{"compound": "SrRuZnP", "space_group": "P4/nmm", "method": "GGA-PBEsol", "average DOS within approximately ±0.2 eV of the Fermi level [states/eV per atom]": 0.457}